Compound; Case; Functional; Remark; Shortest Ru–Ru bond length [angstrom]; Largest bond length d(Ru–Ru) [angstrom]; Ru–Ga(ads) bond length [angstrom]
clean Ru(0001); "surface Ru atom (bonded to 9 Ru, and to Ga of the adsorbate; level with the adsorbate-free surface's top heavy atom; one of 3 alike) beside reacted GaMe3 (split into CH3Ga (on Ru) and 2 × CH3 (on Ru)), at a coverage of 0.99/nm²"; r²SCAN+rVV10; other products may be lower; 2.58; 2.75; 2.52